Relaxed structures from a DFT study of these cases:
- an O vacancy with added S near the interface of monoclinic HfO2(001) on amorphous SiO2
- an O vacancy near the interface of monoclinic HfO2(001) on amorphous SiO2

They can include metastable forms and reference structures, such as a clean host or a free molecule. Learned potentials proposed many of the starting structures, and made any amorphous part.

A periodic cell (Hf50O177SSi39, charge +5, net moment 1 μB), relaxed in r2SCAN:
267
Lattice="11.4649 0 0 0.1224 11.5557 0 0 0 26.6217" pbc="T T T"
O 0.54 4.061 0.037
O 10.492 1.829 0.094
O 2.911 8.614 0.09
O 7.959 8.831 0.1
O 3.45 11.297 0.093
O 1.194 6.724 0.184
O 6.164 4.12 0.284
O 2.813 2.266 0.523
O 9.669 5.292 0.523
O 0.625 9.3 0.496
O 7.471 0.244 0.638
Hf 5.704 11.382 0.61
O 5.494 6.963 0.801
Hf 3.572 6.753 0.913
Hf 10.03 9.001 0.93
Hf 0.801 2.223 1.175
Hf 7.782 4.486 1.192
Hf 4.739 3.162 1.328
Hf 9.158 0.766 1.371
Hf 0.159 5.572 1.528
Hf 2.431 10.081 1.522
Hf 6.863 7.994 1.642
O 1.208 0.29 1.786
O 8.331 2.683 1.816
O 3.622 4.864 1.75
O 5.868 9.717 1.888
O 10.677 7.351 2.01
O 5.51 1.457 2.378
O 10.178 10.686 2.437
O 0.953 3.767 2.529
O 7.795 6.162 2.45
O 3.327 8.354 2.589
O 10.847 1.747 2.727
O 8.65 8.675 2.724
O 6.338 4.038 2.805
O 1.703 6.278 2.809
O 3.876 10.965 2.795
O 10.357 5.097 3.224
O 8.181 0.543 3.298
O 3.588 2.838 3.271
O 1.284 9.72 3.31
O 5.96 7.591 3.522
Hf 7.174 2.279 3.615
Hf 2.659 4.603 3.633
Hf 0.367 11.539 3.615
Hf 9.537 6.955 3.657
Hf 4.876 9.335 3.706
Hf 4.019 1.034 4.002
Hf 10.901 3.335 4.096
Hf 6.371 5.686 4.107
Hf 1.809 7.911 4.097
Hf 8.731 10.294 4.076
O 1.98 0.786 4.416
O 4.364 5.419 4.448
O 8.895 2.997 4.537
O 6.712 10.044 4.465
O 11.262 7.548 4.589
O 5.911 1.293 5.061
O 1.341 3.588 5.105
O 8.255 5.911 5.113
O 10.61 10.504 5.115
O 3.697 8.213 5.184
O 11.165 1.433 5.323
O 6.63 3.771 5.367
O 2.092 6.04 5.394
O 8.977 8.377 5.382
O 4.404 10.676 5.371
O 10.538 4.401 5.938
O 3.652 1.959 6.006
O 1.437 8.872 6.018
O 8.347 11.317 5.983
O 6.009 6.571 6.082
Hf 1.638 1.695 6.228
Hf 6.343 10.973 6.235
Hf 8.53 4.061 6.27
Hf 3.99 6.36 6.281
Hf 10.905 8.625 6.304
Hf 9.987 0.408 6.709
Hf 5.393 2.741 6.665
Hf 0.806 5.053 6.692
Hf 7.74 7.361 6.726
Hf 3.178 9.623 6.727
O 2.079 11.318 7
O 4.356 4.493 7.072
O 6.751 9.136 7.119
O 9.12 2.286 7.26
O 11.356 6.839 7.259
O 6.317 1.038 7.705
O 1.683 3.377 7.719
O 8.616 5.696 7.753
O 4.086 7.926 7.839
O 10.977 10.268 7.76
O 0.155 1.301 7.892
O 7.084 3.648 7.952
O 2.489 5.941 8.004
O 9.407 8.225 8.047
O 4.814 10.532 7.957
O 4.538 2.517 8.646
O 11.132 4.698 8.616
O 8.97 0.11 8.656
O 2.149 9.28 8.744
O 6.746 7.093 8.755
Hf 7.931 1.875 8.857
Hf 3.388 4.166 8.854
Hf 5.77 8.855 8.914
Hf 1.182 11.086 8.854
Hf 10.232 6.496 8.969
Hf 4.762 0.592 9.223
Hf 0.181 2.885 9.228
O 2.746 0.711 9.275
Hf 7.118 5.213 9.342
Hf 2.634 7.405 9.367
Hf 9.494 9.807 9.361
O 7.504 9.715 9.707
O 5.113 4.929 9.791
O 0.545 7.197 9.995
O 9.61 2.159 10.218
O 6.653 0.844 10.321
O 2.027 3.139 10.259
O 8.958 5.387 10.347
O 0.474 1.058 10.354
O 7.347 3.321 10.507
O 4.443 7.675 10.545
O 11.309 10.034 10.455
O 2.805 5.516 10.566
O 5.229 10.15 10.593
O 9.588 7.925 10.782
O 2.289 10.856 11.04
O 4.34 1.395 11.149
O 11.218 3.787 11.221
Hf 2.351 1.365 11.251
O 9.161 10.804 11.414
Hf 7.184 10.716 11.522
Hf 10.382 0.677 11.559
Hf 9.161 3.773 11.611
Hf 4.684 5.713 11.633
O 6.683 6.053 11.595
Hf 11.439 8.229 11.625
S 2.282 9.492 11.622
Hf 6.149 2.265 11.808
Hf 1.524 4.525 11.941
O 7.082 8.731 12.203
Hf 5.075 8.857 12.223
O 1.698 7.231 12.338
O 4.875 3.806 12.441
Hf 8.299 7.037 12.382
O 2.468 2.78 12.8
O 3.188 9.551 12.807
O 0.473 0.467 12.855
O 7.322 0.839 12.861
O 9.651 1.967 12.997
O 9.33 5.192 13.031
O 7.538 3.25 13.071
O 5.612 10.658 13.125
O 3.054 5.275 13.198
O 4.302 7.269 13.202
O 10.477 7.335 13.223
O 0.449 5.109 13.449
O 4.85 1.679 13.598
Si 3.899 3.066 13.572
Si 2.716 6.834 13.553
Si 8.198 1.926 13.778
Si 10.568 5.806 13.941
O 0.999 9.707 13.955
Si 5.009 0.155 14.278
O 7.966 7.109 14.295
Si 0.452 11.25 14.276
O 3.68 11.269 14.748
O 10.397 10.996 14.788
O 2.081 7.413 14.911
O 3.736 3.498 15.057
Si 1.313 8.79 15.331
O 1.207 0.373 15.44
O 8.039 1.814 15.362
O 6.014 0.285 15.489
O 10.432 5.508 15.496
O 8.702 9.202 15.649
Si 8.054 7.71 15.808
O 11.281 8.713 15.905
Si 10.114 9.87 15.993
Si 2.678 11.215 16.031
O 2.301 9.653 16.27
Si 6.743 1.453 16.362
O 6.57 7.816 16.377
O 5.819 2.779 16.479
Si 4.428 3.631 16.532
O 4.618 5.213 16.719
O 8.903 6.881 16.91
Si 10.195 5.92 17.08
O 3.208 0.403 17.263
O 10.201 10.571 17.411
O 3.333 3.022 17.527
O 11.503 6.712 17.585
O 4.409 7.775 17.632
O 7.083 0.818 17.786
Si 5.929 8.35 17.771
O 6.227 9.931 17.784
Si 4.072 6.202 17.908
O 2.492 6.014 18.025
O 9.98 4.707 18.148
Si 2.937 1.654 18.294
O 1.386 1.595 18.669
Si 6.948 11.038 18.735
Si 1.129 6.441 18.762
Si 10.01 10.619 19.037
O 6.537 7.732 19.143
O 4.873 5.707 19.214
O 8.406 10.602 19.289
O 10.61 0.399 19.543
O 3.949 1.541 19.509
Si 10.66 4.412 19.645
O 1.368 7.773 19.614
O 0.583 5.242 19.683
O 10.744 9.365 19.75
Si 0.297 1.476 19.878
O 10.983 2.873 19.934
O 5.898 11.253 19.931
Si 6.055 6.459 20.028
O 7.307 5.49 20.272
O 1.749 10.209 20.434
Si 0.698 8.967 20.451
Si 4.762 0.735 20.647
O 9.726 4.898 20.86
O 1.119 1.065 21.23
O 5.764 1.753 21.377
Si 8.263 5.019 21.494
O 5.408 6.845 21.469
O 3.612 0.044 21.576
Si 2.131 11.293 21.596
O 5.179 4.209 21.954
O 0.48 8.532 22.002
O 7.701 3.585 22.062
Si 6.201 2.996 22.286
Si 5.004 5.709 22.547
O 8.264 6.159 22.672
O 1.659 10.636 23.027
O 3.519 5.822 23.111
Si 0.726 9.33 23.387
O 6.031 2.423 23.811
O 5.971 5.82 23.848
Si 7.379 6.563 23.974
O 10.765 9.753 24.008
O 7.136 8.133 24.248
O 10.143 0.67 24.32
O 11.222 2.97 24.396
O 1.726 4.631 24.367
Si 3.234 5.129 24.545
O 8.273 10.418 24.512
O 3.526 1.389 24.57
O 1.362 8.393 24.559
O 10.725 5.494 24.742
Si 4.815 2.385 24.843
Si 9.806 10.75 24.802
O 4.153 3.845 24.95
Si 0.334 4.337 25.034
Si 11.09 1.6 25.183
O 8.138 5.991 25.313
Si 7.287 9.38 25.264
O 1.128 1.087 25.705
O 3.48 6.167 25.715
Si 9.687 6.19 25.75
O 5.946 10.149 25.712
Si 2.772 1.07 25.961
O 10.149 7.697 26.015
Si 1.412 8.204 26.151
O 5.237 1.783 26.331
O 9.975 10.767 26.441

A periodic cell (Hf50O177SSi39, charge +5, net moment 1 μB), relaxed in r2SCAN:
267
Lattice="11.4649 0 0 0.1224 11.5557 0 0 0 26.6217" pbc="T T T"
O 0.532 4.061 0.015
O 2.895 8.618 0.045
O 10.498 1.82 0.074
O 7.962 8.858 0.109
O 3.44 11.297 0.066
O 1.168 6.728 0.157
O 6.144 4.135 0.271
O 0.614 9.303 0.444
O 2.8 2.262 0.498
O 9.68 5.296 0.55
O 7.455 0.241 0.639
Hf 5.683 11.383 0.63
O 5.498 6.978 0.74
Hf 3.58 6.772 0.882
Hf 10.034 9.009 0.934
Hf 0.798 2.22 1.155
Hf 7.767 4.484 1.175
Hf 4.727 3.168 1.325
Hf 9.145 0.769 1.356
Hf 0.158 5.578 1.516
Hf 2.407 10.073 1.485
Hf 6.862 7.98 1.627
O 3.617 4.884 1.723
O 1.183 0.278 1.757
O 8.319 2.68 1.792
O 5.87 9.704 1.879
O 10.723 7.387 2.068
O 5.5 1.451 2.375
O 7.792 6.151 2.447
O 10.155 10.681 2.42
O 0.936 3.768 2.503
O 3.302 8.346 2.55
O 10.839 1.742 2.714
O 8.644 8.651 2.714
O 6.326 4.027 2.787
O 1.693 6.271 2.789
O 3.865 10.951 2.753
O 3.55 2.825 3.207
O 10.341 5.093 3.197
O 8.176 0.541 3.294
O 1.233 9.685 3.256
O 5.919 7.559 3.477
Hf 7.163 2.273 3.614
Hf 2.651 4.601 3.591
Hf 0.35 11.525 3.591
Hf 9.534 6.94 3.667
Hf 4.857 9.319 3.677
Hf 4.013 1.032 3.964
Hf 10.866 3.342 4.069
Hf 6.369 5.672 4.092
Hf 1.79 7.897 4.075
Hf 8.693 10.274 4.056
O 1.961 0.772 4.365
O 4.364 5.362 4.424
O 8.886 3.018 4.502
O 6.687 10.001 4.452
O 11.256 7.376 4.751
O 5.905 1.265 5.036
O 1.314 3.594 5.073
O 8.239 5.902 5.109
O 3.666 8.198 5.142
O 10.59 10.46 5.102
O 11.144 1.416 5.323
O 4.397 10.688 5.331
O 6.625 3.736 5.354
O 2.087 6.021 5.359
O 8.967 8.371 5.352
O 3.63 2.005 5.897
O 10.52 4.447 5.918
O 1.398 8.964 5.909
O 5.993 6.566 6.042
O 8.312 11.259 5.952
Hf 1.624 1.71 6.177
Hf 3.997 6.283 6.25
Hf 6.313 10.926 6.241
Hf 8.507 4.046 6.272
Hf 10.885 8.663 6.292
Hf 5.379 2.677 6.648
Hf 9.909 0.41 6.692
Hf 0.851 4.944 6.663
Hf 7.729 7.341 6.726
Hf 3.154 9.642 6.66
O 2.137 11.433 6.992
O 9 2.222 7.144
O 4.44 4.449 7.088
O 6.703 9.092 7.128
O 6.241 0.98 7.689
O 1.669 3.3 7.661
O 10.913 10.26 7.722
O 2.516 5.727 7.846
O 8.624 5.665 7.764
O 0.366 7.142 7.829
O 3.925 7.86 7.793
O 0.075 1.302 7.949
O 9.425 8.128 7.933
O 7.049 3.619 7.956
O 4.756 10.469 7.958
O 11.12 4.641 8.518
O 2.066 9.359 8.48
O 8.87 0.074 8.605
O 4.374 2.379 8.588
O 6.688 7.032 8.714
Hf 3.384 4.113 8.844
Hf 1.117 11.165 8.757
Hf 7.89 1.847 8.852
Hf 2.157 7.382 8.912
Hf 5.678 8.776 8.942
Hf 10.204 6.433 9.063
Hf 4.718 0.516 9.276
Hf 11.489 2.859 9.308
Hf 9.472 9.752 9.287
Hf 7.08 5.168 9.357
O 2.684 0.421 9.609
O 7.498 9.546 9.733
O 5.084 4.884 9.788
O 9.555 2.418 9.918
O 6.613 0.818 10.327
O 1.945 3.089 10.272
O 8.926 5.353 10.36
O 2.786 5.571 10.435
O 7.253 3.29 10.528
O 10.034 8.051 10.496
O 5.254 10.24 10.528
O 0.337 0.91 10.592
O 0.332 6.157 10.581
O 4.515 7.769 10.572
O 1.503 8.383 10.642
S 1.456 9.858 10.992
O 4.28 1.438 11.188
O 9.208 10.699 11.345
Hf 2.284 1.366 11.414
O 11.166 3.613 11.359
Hf 4.583 5.859 11.537
Hf 7.178 10.613 11.485
Hf 9.11 3.7 11.567
O 6.62 6.003 11.602
Hf 1.405 4.669 11.743
Hf 6.076 2.24 11.834
O 2.73 10.166 11.772
Hf 10.611 0.224 12.04
Hf 11.426 7.533 11.989
O 0.29 9.81 12.02
Hf 4.596 9.13 12.145
O 6.798 8.773 12.33
O 4.875 3.894 12.424
Hf 7.881 7.057 12.719
O 2.444 2.935 12.801
O 7.254 0.69 12.88
O 1.718 7.687 12.891
O 9.65 1.724 12.965
O 7.566 3.098 13.048
O 0.971 0.56 13.098
O 9.12 5.091 13.074
O 2.943 5.458 13.078
O 0.231 5.604 13.162
O 4.331 7.446 13.242
O 5.239 10.764 13.158
O 9.946 7.341 13.399
Si 3.873 3.215 13.552
O 4.745 1.769 13.671
Si 8.194 1.763 13.734
Si 2.83 6.95 13.76
Si 10.295 5.762 13.963
O 1.767 9.851 14.337
Si 4.906 0.258 14.381
O 10.782 10.829 14.54
Si 0.938 11.243 14.479
O 7.601 6.902 14.583
O 3.79 3.777 15.014
O 3.704 11.435 15.158
O 8.153 1.754 15.332
O 2.505 7.415 15.281
O 6.089 0.346 15.437
O 8.959 9.016 15.401
O 10.397 5.317 15.485
Si 1.714 8.81 15.621
O 0.109 8.659 15.833
Si 10.345 9.74 15.802
O 1.245 0.372 15.874
Si 8.116 7.699 15.927
Si 6.807 1.529 16.293
O 5.93 2.894 16.297
Si 4.553 3.759 16.462
Si 2.759 11.255 16.475
O 6.775 8.053 16.652
O 4.779 5.317 16.774
O 2.457 9.679 16.775
O 9.042 6.852 16.936
Si 10.264 5.8 17.081
O 10.227 10.485 17.2
O 3.524 3.068 17.47
O 0.18 6.518 17.483
O 3.277 0.445 17.71
O 4.506 7.852 17.722
O 7.083 0.987 17.763
O 6.154 10.119 17.898
Si 4.203 6.269 17.975
Si 5.969 8.526 17.959
O 2.634 6.011 18.128
O 9.989 4.66 18.204
Si 3.07 1.885 18.465
Si 6.992 11.23 18.738
O 1.506 1.998 18.781
Si 1.196 6.353 18.753
Si 10.094 10.681 18.832
O 8.498 10.772 19.148
O 10.812 0.446 19.183
O 5.019 5.799 19.277
O 6.553 7.944 19.353
O 1.277 7.722 19.571
O 10.767 9.446 19.633
O 4.056 1.891 19.716
Si 10.674 4.393 19.708
O 0.642 5.149 19.669
Si 0.342 1.546 19.827
O 10.884 2.841 20.047
O 6.004 11.497 19.968
Si 6.13 6.59 20.146
O 7.404 5.644 20.363
Si 0.674 8.967 20.383
O 1.794 10.147 20.379
Si 4.808 0.876 20.735
O 9.794 4.978 20.923
O 1.086 0.99 21.168
O 3.613 0.057 21.492
Si 2.145 11.25 21.532
O 5.789 1.746 21.646
Si 8.33 5.091 21.57
O 5.436 6.91 21.576
O 0.409 8.559 21.938
O 5.25 4.253 21.973
O 7.764 3.641 22.095
Si 6.272 3.068 22.398
Si 5.021 5.73 22.596
O 8.302 6.181 22.79
O 1.678 10.6 22.968
O 3.514 5.804 23.099
Si 0.708 9.321 23.337
O 5.962 5.817 23.917
O 6.12 2.597 23.958
O 10.766 9.762 23.989
Si 7.361 6.571 24.057
O 10.136 0.67 24.304
O 1.675 4.679 24.333
O 7.113 8.141 24.293
O 11.214 2.969 24.373
Si 3.191 5.14 24.538
O 1.34 8.371 24.506
O 8.269 10.42 24.503
O 3.579 1.398 24.559
O 10.663 5.475 24.74
Si 9.803 10.75 24.79
Si 4.832 2.433 24.887
O 4.084 3.854 24.987
Si 0.302 4.34 25.019
Si 11.092 1.597 25.16
Si 7.279 9.405 25.281
O 8.096 5.999 25.413
O 1.138 1.085 25.655
O 3.444 6.201 25.683
O 5.936 10.172 25.715
Si 9.669 6.186 25.778
Si 2.779 1.073 25.929
O 10.137 7.69 26.032
Si 1.398 8.198 26.104
O 5.229 1.795 26.363
O 9.969 10.768 26.428

A periodic cell (Hf50O177SSi39, charge +6), relaxed in r2SCAN:
267
Lattice="11.4649 0 0 0.1224 11.5557 0 0 0 26.6217" pbc="T T T"
O 0.548 4.066 0.036
O 10.507 1.817 0.098
O 2.903 8.615 0.1
O 7.963 8.814 0.098
O 3.467 11.302 0.089
O 1.171 6.737 0.159
O 6.179 4.117 0.279
O 2.825 2.265 0.535
O 9.674 5.281 0.515
O 0.615 9.305 0.484
O 7.477 0.236 0.64
Hf 5.696 11.379 0.648
O 5.438 6.96 0.811
Hf 3.519 6.763 1.01
Hf 10.024 8.993 0.95
Hf 0.81 2.216 1.182
Hf 7.797 4.47 1.199
Hf 9.174 0.76 1.384
Hf 4.75 3.159 1.352
Hf 0.151 5.557 1.538
Hf 2.436 10.089 1.53
Hf 6.852 7.968 1.637
O 1.215 0.288 1.785
O 8.334 2.663 1.809
O 3.636 4.849 1.76
O 5.883 9.703 1.891
O 10.684 7.342 2.007
O 5.518 1.437 2.376
O 7.791 6.149 2.439
O 10.183 10.671 2.433
O 0.957 3.764 2.531
O 3.335 8.352 2.589
O 10.851 1.737 2.726
O 8.645 8.66 2.719
O 6.343 4.018 2.804
O 1.745 6.282 2.766
O 3.895 10.957 2.783
O 10.362 5.09 3.216
O 8.19 0.535 3.3
O 3.606 2.832 3.282
O 1.293 9.716 3.304
O 5.962 7.577 3.513
Hf 7.18 2.267 3.635
Hf 2.663 4.589 3.648
Hf 0.371 11.534 3.629
Hf 9.536 6.95 3.666
Hf 4.89 9.33 3.718
Hf 4.022 1.022 4.017
Hf 10.905 3.324 4.108
Hf 6.373 5.67 4.114
Hf 1.81 7.908 4.107
Hf 8.732 10.283 4.084
O 1.986 0.776 4.415
O 4.367 5.411 4.446
O 8.9 2.993 4.531
O 6.716 10.034 4.467
O 11.268 7.539 4.58
O 5.917 1.286 5.061
O 1.348 3.58 5.104
O 8.26 5.904 5.104
O 10.614 10.5 5.109
O 3.7 8.21 5.179
O 11.171 1.428 5.321
O 6.636 3.762 5.367
O 2.093 6.034 5.379
O 8.985 8.369 5.376
O 4.41 10.673 5.367
O 10.542 4.393 5.934
O 3.657 1.946 6.008
O 1.438 8.866 6.01
O 8.35 11.305 5.98
O 6.011 6.561 6.076
Hf 1.642 1.686 6.242
Hf 6.346 10.965 6.249
Hf 8.534 4.055 6.281
Hf 3.991 6.353 6.288
Hf 10.906 8.618 6.311
Hf 9.987 0.403 6.716
Hf 5.395 2.735 6.675
Hf 0.809 5.048 6.699
Hf 7.742 7.354 6.731
Hf 3.18 9.618 6.732
O 2.08 11.311 6.998
O 4.357 4.486 7.069
O 6.754 9.127 7.116
O 9.118 2.278 7.254
O 11.36 6.834 7.252
O 6.319 1.029 7.705
O 1.686 3.367 7.718
O 8.619 5.688 7.744
O 4.088 7.918 7.833
O 10.978 10.26 7.753
O 0.156 1.294 7.892
O 7.086 3.641 7.951
O 2.492 5.935 8
O 9.411 8.217 8.041
O 4.819 10.524 7.952
O 4.54 2.51 8.648
O 11.143 4.697 8.611
O 8.972 0.105 8.651
O 6.753 7.087 8.746
O 2.149 9.273 8.73
Hf 7.934 1.87 8.864
Hf 3.391 4.161 8.862
Hf 5.772 8.848 8.92
Hf 1.18 11.08 8.861
Hf 10.237 6.492 8.976
Hf 4.763 0.581 9.23
Hf 0.183 2.881 9.235
O 2.747 0.704 9.272
Hf 7.121 5.208 9.346
Hf 2.636 7.402 9.371
Hf 9.492 9.799 9.361
O 7.503 9.711 9.704
O 5.115 4.926 9.788
O 0.547 7.197 9.992
O 9.614 2.156 10.212
O 6.656 0.842 10.321
O 2.033 3.13 10.261
O 8.969 5.374 10.331
O 0.474 1.056 10.353
O 11.309 10.032 10.446
O 7.35 3.316 10.506
O 4.46 7.67 10.531
O 2.808 5.514 10.566
O 5.226 10.157 10.584
O 9.589 7.922 10.774
O 2.275 10.85 11.015
O 4.338 1.387 11.153
O 11.222 3.781 11.219
Hf 2.349 1.355 11.262
O 9.164 10.8 11.411
Hf 7.187 10.715 11.525
Hf 10.383 0.675 11.561
Hf 9.163 3.772 11.612
Hf 4.691 5.713 11.634
O 6.693 6.042 11.582
Hf 11.441 8.231 11.628
S 2.294 9.478 11.595
Hf 6.15 2.263 11.812
Hf 1.528 4.518 11.945
O 7.069 8.729 12.194
Hf 5.061 8.87 12.218
O 1.701 7.241 12.335
O 4.875 3.805 12.437
Hf 8.293 7.043 12.387
O 0.486 0.469 12.846
O 2.471 2.777 12.806
O 3.18 9.572 12.799
O 7.328 0.838 12.86
O 9.656 1.968 12.994
O 9.328 5.199 13.022
O 7.542 3.248 13.069
O 5.615 10.662 13.122
O 3.056 5.279 13.194
O 4.3 7.275 13.191
O 10.47 7.342 13.222
O 0.447 5.119 13.44
O 4.854 1.681 13.602
Si 3.904 3.067 13.575
Si 2.716 6.837 13.55
Si 8.204 1.925 13.778
Si 10.566 5.812 13.935
O 1 9.706 13.946
Si 5.015 0.156 14.281
O 7.95 7.114 14.294
Si 0.459 11.251 14.268
O 10.401 11.002 14.773
O 3.688 11.265 14.751
O 2.08 7.414 14.908
O 3.746 3.515 15.056
Si 1.311 8.791 15.326
O 1.212 0.374 15.431
O 8.046 1.816 15.363
O 6.022 0.288 15.49
O 10.425 5.514 15.489
O 8.699 9.21 15.635
Si 8.043 7.723 15.805
O 11.278 8.718 15.897
Si 10.112 9.876 15.978
Si 2.679 11.214 16.029
O 2.297 9.654 16.267
Si 6.75 1.46 16.361
O 6.563 7.841 16.38
O 5.826 2.785 16.476
Si 4.436 3.638 16.533
O 4.629 5.218 16.735
O 8.891 6.888 16.904
Si 10.182 5.927 17.07
O 3.205 0.403 17.263
O 10.195 10.579 17.398
O 3.339 3.025 17.523
O 11.488 6.72 17.58
O 4.395 7.784 17.628
O 7.085 0.829 17.789
Si 5.911 8.368 17.77
O 6.199 9.951 17.794
Si 4.061 6.211 17.908
O 2.48 6.016 18.009
O 9.969 4.713 18.137
Si 2.935 1.659 18.284
O 1.381 1.605 18.658
Si 1.119 6.445 18.747
Si 6.944 11.051 18.734
Si 10.002 10.626 19.02
O 6.515 7.755 19.148
O 4.841 5.733 19.235
O 8.401 10.601 19.281
O 10.601 0.407 19.531
O 3.936 1.544 19.511
Si 10.649 4.419 19.628
O 1.365 7.774 19.606
O 0.57 5.252 19.678
O 10.743 9.377 19.738
Si 0.29 1.483 19.861
O 10.979 2.882 19.925
O 5.91 11.279 19.946
Si 6.032 6.484 20.032
O 7.286 5.513 20.27
Si 0.693 8.97 20.436
O 1.745 10.212 20.425
Si 4.75 0.744 20.648
O 9.711 4.898 20.847
O 1.109 1.067 21.217
O 5.726 1.77 21.404
Si 8.249 5.033 21.476
O 5.4 6.865 21.485
O 3.602 0.044 21.576
Si 2.122 11.297 21.585
O 7.68 3.604 22.049
O 5.154 4.231 21.98
O 0.474 8.535 21.99
Si 6.184 3.016 22.291
Si 4.999 5.736 22.565
O 8.26 6.165 22.665
O 1.643 10.648 23.018
O 3.524 5.865 23.163
Si 0.723 9.333 23.37
O 6.045 2.463 23.828
O 5.973 5.833 23.863
Si 7.385 6.572 23.969
O 10.761 9.735 24.01
O 7.134 8.142 24.247
O 10.159 0.658 24.321
O 11.213 2.965 24.4
O 1.723 4.611 24.354
O 1.375 8.406 24.544
O 8.273 10.418 24.511
O 3.548 1.418 24.584
Si 3.217 5.129 24.567
O 10.733 5.497 24.737
Si 9.809 10.742 24.795
Si 4.838 2.409 24.865
O 4.159 3.871 24.986
Si 0.329 4.329 25.032
Si 11.1 1.592 25.185
O 8.143 5.999 25.307
Si 7.289 9.381 25.269
O 1.145 1.091 25.701
Si 9.69 6.185 25.746
O 5.958 10.159 25.73
O 3.382 6.154 25.776
Si 2.784 1.078 25.967
O 10.149 7.694 26.016
Si 1.414 8.223 26.133
O 5.259 1.795 26.347
O 9.962 10.757 26.439
